Calculated properties

With r²SCAN, we obtain for PtTa4C2 in Cmcm a d_NN(Ta–C) of 2.18 Å and a d_NN(Ta–Pt) of 2.65 Å.
With r2SCAN+U+rVV10, we obtain for CrGa2Cl8 in C2/m a d_NN(Ga–Cl) of 2.13 Å and a d_NN(Cr–Cl) of 2.42 Å.
Calculations on Y3HfP4 in Cmmm with r²SCAN yield a d_NN(Hf–P) of 2.69 Å and a d_NN(Y–P) of 2.77 Å.
With r2SCAN+U, we obtain for Ti2O3 in Cm a d_NN(Ti–O) of 1.89 Å.